{"formula": "FeGa2F9 (iron gallium fluoride)", "sg": "P-3m1, trigonal", "xc": "r2SCAN+U", "formation energy relative to the convex hull [meV atom⁻¹]": 28, "ρ_calc [g/cm3]": 3.71}
{"formula": "La5SnTe4 (lanthanum tin telluride)", "sg": "I4/m, tetragonal", "xc": "r2SCAN+rVV10", "real relative permittivity (n² − k²) at 633 nm": 4.1, "ε″(633 nm)": 7.4}
{"formula": "Cs2PbCrCl6", "sg": "I4/m", "xc": "r2SCAN+U+rVV10", "volume [A^3/atom]": 30.1}
{"formula": "Zr-Rh-Pd compound ZrRhPd", "sg": "Cmmm, orthorhombic", "xc": "r²SCAN", "interband part of Im ε(ω) at a photon energy of 3 eV": 24, "interband part of Im ε(ω) at a photon energy of 5 eV": 11}
{"formula": "NiRuIr6", "sg": "P4/mmm", "xc": "r²SCAN", "shortest Ir–Ir distance [Å]": 2.69, "NN Ni–Ir separation [Å]": 2.69, "NN Ru–Ir separation [Å]": 2.69}
{"formula": "Zr4N3", "sg": "C2/m", "xc": "r²SCAN", "single-crystal elastic constant C44 [GPa]": 118, "single-crystal elastic constant C55 [GPa]": 102, "single-crystal elastic constant C66 [GPa]": 112, "single-crystal elastic constant C15 [GPa]": 18.2, "single-crystal elastic constant C25 [GPa]": 6.6, "single-crystal elastic constant C35 [GPa]": -0.7}
{"formula": "MgFeSnO4 (magnesium iron tin oxide)", "sg": "Imma, orthorhombic", "xc": "r2SCAN+U", "average Mg Bader charge [e]": 1.75, "average Fe Bader charge [e]": 1.45, "average Sn Bader charge [e]": 2.52, "average O Bader charge [e]": -1.43}
{"formula": "Ca-Zr-Zn compound Ca3ZrZn4", "sg": "P4/mmm, tetragonal", "xc": "r²SCAN", "real relative permittivity (n² − k²) at 633 nm": -4.6, "ε″(633 nm)": 10}
{"formula": "Rb3La3CeS8 (rubidium lanthanum cerium sulfide)", "sg": "R-3m, rhombohedral", "xc": "r2SCAN+rVV10", "formation energy relative to the convex hull [meV atom⁻¹]": 35, "E_coh [eV atom⁻¹]": 5.08, "ρ_calc [g/cm3]": 3.72}
{"formula": "ordered K0.5Li0.5BeAs", "sg": "P-3m1, trigonal", "xc": "r²SCAN", "effective hole mass parallel to the ab plane [mₑ]": 0.36, "m_h* along c [mₑ]": 12}
{"formula": "Mg-Pt-Zn compound MgPtZn2", "sg": "Pmmn, orthorhombic", "xc": "r²SCAN", "partial DOS of Pt 5d states at E_F per eV and Pt atom": 0.19, "partial DOS of Zn 3d states at E_F per eV and Zn atom": 0.006}
{"formula": "La-Pt-Ga compound LaPtGa2", "sg": "Cmcm, orthorhombic", "xc": "r²SCAN", "shear modulus of elasticity [GPa]": 34.9, "Young's modulus [GPa]": 93.8, "Poisson ratio": 0.34, "ρ_calc [g/cm3]": 9.23, "bulk modulus (K) [GPa]": 99.8, "universal elastic anisotropy index": 0.77}
{"formula": "K2TlNiF6", "sg": "R-3", "xc": "r2SCAN+U", "average K Bader charge [e]": 0.90, "average Tl Bader charge [e]": 1.39, "average Ni Bader charge [e]": 1.49, "average F Bader charge [e]": -0.78}
{"formula": "NaBa3Pu2O9", "sg": "P1", "xc": "r2SCAN+U", "net spin moment [μB/atom]": 0.00}
{"formula": "YMgSb2 (yttrium magnesium antimonide)", "sg": "P4/nmm, tetragonal", "xc": "r2SCAN+rVV10", "number of electrons in occupied 4d states per Y atom": 2.2, "E_F-referenced center of mass of the occupied Y 4d partial DOS [eV]": -2.92, "number of electrons in occupied 5s states per Sb atom": 1.6, "E_F-referenced center of mass of the occupied Sb 5s partial DOS [eV]": -9.94, "number of electrons in occupied 5p states per Sb atom": 3.9, "E_F-referenced center of mass of the occupied Sb 5p partial DOS [eV]": -3.38}
{"formula": "BaSrAmSbO6", "sg": "P-1", "xc": "r2SCAN shifted to the HSE06 gap", "refractive index in the long-wavelength limit": 1.95, "electronic dielectric constant": 3.81, "n at 589 nm": 2.02, "long-wavelength refractive-index anisotropy": 0.020, "birefringence Δn at 589 nm": 0.029, "ν_d": 14}
{"formula": "MgCrF5", "sg": "P21/c", "xc": "HSE06", "calculated lowest direct bandgap [eV]": 4.90}
{"formula": "Sr-Zn-Ga compound Sr6ZnGa2", "sg": "Immm, orthorhombic", "xc": "r²SCAN", "volume [A^3/atom]": 38.6}
{"formula": "Sb4Te2Se", "sg": "R-3m, rhombohedral", "xc": "HSE06", "bandgap calculated with spin–orbit coupling (SOC) [eV]": 0.00}
{"formula": "Fe-Ni-Pt-Cu compound FeNiPtCu", "sg": "I-4m2, tetragonal", "xc": "r²SCAN", "partial DOS of Fe 3d states at E_F per eV and Fe atom": 0.51, "partial DOS of Ni 3d states at E_F per eV and Ni atom": 0.44, "partial DOS of Pt 5d states at E_F per eV and Pt atom": 0.21, "partial DOS of Cu 3d states at E_F per eV and Cu atom": 0.15}
{"formula": "LaTeF", "sg": "P-6m2, hexagonal", "xc": "r²SCAN", "formation energy relative to the convex hull [meV atom⁻¹]": 0.0, "E_coh [eV atom⁻¹]": 5.43, "ρ_calc [g/cm3]": 6.48, "energy of formation including the spin-orbit interaction [eV atom⁻¹]": -3.066}
{"formula": "KCu2VBr8 (potassium copper vanadium bromide)", "sg": "P-1, triclinic", "xc": "HSE06", "calculated lowest direct bandgap [eV]": 0.60}
{"formula": "VO(OH)", "sg": "Pnma", "xc": "r2SCAN+U shifted to the HSE06 gap", "refractive index in the long-wavelength limit": 2.12, "electronic dielectric constant": 4.49, "n at 589 nm": 2.30, "long-wavelength refractive-index anisotropy": 0.098, "birefringence Δn at 589 nm": 0.201, "photon energy hν at the 1 per micron onset of direct absorption [eV]": 2.44}
{"formula": "CsYS4", "sg": "P4/nbm", "xc": "r2SCAN+rVV10", "formation energy relative to the convex hull [meV atom⁻¹]": 2, "E_coh [eV atom⁻¹]": 4.38, "ρ_calc [g/cm3]": 3.84}
{"formula": "CaLaPd5Si2 (calcium lanthanum palladium silicide)", "sg": "P4/mmm, tetragonal", "xc": "r²SCAN", "N(E_F) [per eV per atom]": 0.42}
{"formula": "C7H12Cl6N6O6", "sg": "C2", "xc": "r2SCAN+rVV10", "electron effective mass along b [mₑ]": 1.4, "electron effective mass along a direction 3° from [100] [mₑ]": 3.1, "m_e* at 3° from the ab-plane normal [mₑ]": 9.0}
{"formula": "ordered Ta0.5Nb0.5Ni2Ir", "sg": "Amm2, orthorhombic", "xc": "r²SCAN", "compression modulus [GPa]": 270}
{"formula": "Cu2Ti3W(PO4)6", "sg": "P1", "xc": "HSE06", "maximum magnitude of the atomic-sphere moment μ(W) [Bohr magnetons]": 0.91}
{"formula": "BaMgBe2F8 (barium magnesium beryllium fluoride)", "sg": "C2/m, monoclinic", "xc": "r2SCAN with spin–orbit coupling", "spin splitting of the valence band [meV]": 0.00, "linear-in-k valence-band spin-splitting parameter [eV Å]": 0.00, "SOC-induced conduction-band spin splitting [meV]": 0.00, "spin-splitting coefficient α for conduction electrons [eV Å]": 0.00}
{"formula": "Ca-Ag-Au compound Ca3Ag2Au9", "sg": "Immm, orthorhombic", "xc": "r²SCAN", "CIELAB lightness L*": 82, "CIELAB a*": 2, "b* coordinate in CIELAB colour space": 12, "CIELAB chroma": 12}
{"formula": "Sr-Ag-Zn compound SrAg3Zn2", "sg": "Cmcm, orthorhombic", "xc": "r²SCAN", "unscreened plasma frequency [eV]": 4.69, "√⟨v_F²⟩ [×10⁵ m/s]": 6.91, "product of electrical resistivity ρ and carrier mean free path λ [×10⁻¹⁶ Ω m²]": 16.7, "minimum unscreened plasma frequency [eV]": 3.44, "largest principal value of ω_p [eV]": 5.38, "best-axis ρλ [×10⁻¹⁶ Ω m²]": 13.0}
{"formula": "Ag2Au2Zn5", "sg": "C2/m", "xc": "r²SCAN", "average interband dielectric loss factor ε″ over the 800–2500 nm band": 49}